Compound & Space group & Case & Method & Remark & Formation enthalpy [eV] \\
\hline
CsAuTe2Se & C2/c & neutral Cs vacancy, 40-atom cell, from the pure elements & HSE06 hybrid DFT & doubtful: it includes the strain energy of another functional's geometry & 3.21 \\
ordered In0.625Al0.375N & Pm, no. 6 & neutral In monovacancy (VIn) (site 1 of 4), 32-atom supercell, referenced to the pure elements & r2SCAN meta-GGA & - & 6.01 \\
CuAu3La2 & Pmm2, no. 25 & neutral Cu monovacancy (VCu), 24-atom supercell, referenced to the pure elements & r2SCAN+SOC & doubtful: it includes the strain energy of another functional's geometry & 0.54 \\
SnPd2Ca & Pmmn, no. 59 & neutral Pd-on-Sn antisite defect (PdSn), 32-atom supercell, referenced to the pure elements & r2SCAN meta-GGA & - & 1.23 \\
SrGa4O7 & Pmn21 & neutral Sr interstitial, 48-atom cell, from the pure elements & SevenNet-0+D3(BJ) (machine-learned potential) & - & -0.29 \\
cobaltous fluoride & Pa-3, no. 205 & neutral Co monovacancy (VCo), supercell of 24 atoms, under fluorine-rich conditions & BLYP & not the ground state; doubtful: it includes the strain energy of another functional's geometry & -4.68 \\
AgNa2SbBr6 & R3, no. 146 & neutral Br monovacancy (VBr) (site 1 of 2), 40-atom supercell, referenced to the pure elements & r2SCAN meta-GGA & - & 2.58 \\
Cu3Sr2Se2O2 & I4/mmm, no. 139 & neutral Se monovacancy (VSe), 36-atom supercell, referenced to the pure elements & r2SCAN+D3(BJ) & doubtful: it includes the strain energy of another functional's geometry & 3.30 \\
MgCu2O4 & Imma & neutral Li interstitial, 28-atom cell, from the pure elements & GGA-PBEsol & doubtful & -3.21 \\
PtRh & I41/amd, no. 141 & neutral Pt-on-Rh antisite defect (PtRh), supercell of 32 atoms, under platinum-rich conditions & mBEEF & doubtful: it includes the strain energy of another functional's geometry & -0.06 \\
Co2VNbGe2 & Pm, no. 6 & neutral vanadium-on-Nb antisite defect (site 4 of 4), 48-atom supercell, referenced to the pure elements & N12 & doubtful: it includes the strain energy of another functional's geometry & 0.51 \\
CdIn2Se4 & I-42m & neutral Cd vacancy, 28-atom cell, from the pure elements & GGA-PBEsol & doubtful: the cell, or its vacuum, may be too small for this result & 2.61 \\
MoRu4Al3 & I4/mmm & neutral Ru-on-Mo antisite, 32-atom cell, from the pure elements & GGA-PBEsol & - & 1.47 \\
Pd3MgO6 & Cmmm, no. 65 & neutral O monovacancy (VO) (3-fold site), 40-atom supercell, referenced to the pure elements & r2SCAN meta-GGA & - & 2.03 \\
AgRbSiF6 & P312, no. 149 & neutral interstitial Si (Si_i), 27-atom supercell, referenced to the pure elements & r2SCAN meta-GGA & - & 3.55 \\
Zr4NbN5 & R-3m & neutral Nb-on-Zr antisite (site 1 of 2), 30-atom cell, from the pure elements & r2SCAN+SOC & doubtful: it includes the strain energy of another functional's geometry & 1.35 \\
InCaN & P4/nmm, no. 129 & neutral N monovacancy (VN), 24-atom supercell, referenced to the pure elements & GGA-PBEsol & - & 0.39 \\
Mo3TiS4Se4 & P3m1, no. 156 & neutral S monovacancy (VS) (site 1 of 4), 36-atom supercell, referenced to the pure elements & SCAN+rVV10 & doubtful: it includes the strain energy of another functional's geometry & 3.46 \\
MoZr2Ti2C5 & R3m, no. 160 & neutral Zr-on-Ti antisite defect (ZrTi) (site 2 of 2), 40-atom supercell, referenced to the pure elements & r2SCAN+D3(BJ) & - & 0.07 \\
Zr3IrN & Cmcm & neutral Zr-on-Ir antisite, 30-atom cell, from the pure elements & BLYP & doubtful: it includes the strain energy of another functional's geometry & 3.50 \\
In5Ga2AsSb6 & P1 & neutral In-on-Ga antisite (next to 2 As and 2 Sb), 28-atom cell, from the pure elements & MACE-MPA-0+D3(BJ) (machine-learned potential) & - & 0.01 \\
Y2Fe2CSi2 & C2/m & neutral Fe vacancy, 28-atom cell, from the pure elements & HSE06 hybrid DFT & doubtful: it includes the strain energy of another functional's geometry & 1.78 \\
WNbTa2C2 & P3m1, no. 156 & neutral Ta monovacancy (VTa) (site 1 of 2), 24-atom supercell, referenced to the pure elements & HSE06 hybrid DFT & doubtful: it includes the strain energy of another functional's geometry & 5.68 \\
Pt12ScMg3 & P4/mmm, no. 123 & neutral Mg-on-Pt antisite defect (MgPt) (site 5 of 5), 32-atom supercell, referenced to the pure elements & GGA-PBEsol & - & -0.96 \\